First-principles data

formula & system & theory & remark & surface stress component parallel to the 6.46 Å lattice vector (positive = tensile) [N/m] & surface stress σ_s perpendicular to the 6.46 Å cell vector (negative if compressive) [N/m] & shear surface stress along the 6.46 Å cell edge (absolute value) [N/m] \\
\hline
unsupported (0001) nanosheet of 10 cation layers taken from the wurtzite polymorph of ZnO (P6_3mc) & 2×2 slab, 1 × (O²⁻ adsorbed on the +P side, O²⁻ vacancy on the −P side) per 36 Å² & r²SCAN+rVV10 & not checked against measurements; the relaxation didn't fully converge & 0.47 & 0.47 & 0.01 \\